First-principles data

TiAuIn (space group F-43m, No. 216), in the HfAuIn lattice by r2SCAN meta-GGA -> avg. NN distance r_NN 2.784 Å, avg. NN distance at the Ti site (4 neighbors) 2.784 Å
Ga₃AlPAs₃ (space group Amm2, No. 38), biaxially strained by +1.5% in the (001) plane, cell otherwise fixed by HSE06 hybrid DFT -> avg. NN distance r_NN 2.440 Å, shortest Ga nearest-neighbour distance 2.417 Å, d_max from Ga to its first coordination shell 2.490 Å
Na₂CuPS₄ (space group I-4, No. 82), in the Ag₂CuPS₄ lattice by r2SCAN meta-GGA -> avg. NN distance r_NN 2.208 Å, avg. NN distance at the Na site (4 neighbors) 2.616 Å
MoNbRuCu (space group P2/m, No. 10), in the TaNbRuCu lattice by r2SCAN meta-GGA -> avg. NN distance r_NN 2.748 Å, avg. NN distance at the Mo site (12 neighbors) 2.796 Å
Rb2TeBr4 (space group I4/mmm), on the lattice of Rb2SeBr4 by HSE06 hybrid DFT -> avg. NN distance r_NN 2.990 Å, avg. NN distance at the Te site (4 neighbors) 2.749 Å
Ti4C (space group I41/amd), on the lattice of V4C by r2SCAN meta-GGA -> avg. NN distance r_NN 2.059 Å, mean first-shell distance ⟨R⟩ for the Ti site 2.059 Å
HfZr₂VN₄ (space group Pmmm, No. 47), in the HfZr₂TiN₄ lattice by DFT (PBEsol) -> avg. NN distance r_NN 2.213 Å, avg. NN distance at the V site (6 neighbors) 2.222 Å
SmOsGe3 (space group I4mm), on the lattice of LaOsGe3 by DFT (PBEsol) -> avg. NN distance r_NN 2.561 Å, avg. NN distance at the Sm site (17 neighbors) 3.364 Å